PBEsol run on BaCdSi (space group No. 187) finished: logarithmic average phonon frequency ω_log = 11.0 meV, clean-limit London penetration depth = 147 nm, clean-limit coherence length = 1370 nm, electron–phonon coupling constant times mean square phonon energy = 94 meV²
r²SCAN run on ZnCl2 (space group R-3m) finished: ΔEf = -1.35 eV per atom; vs experiment: ZnCl2 (ZnCl2 type): formation enthalpy = -415 kJ/mol, or -1.43 eV/atom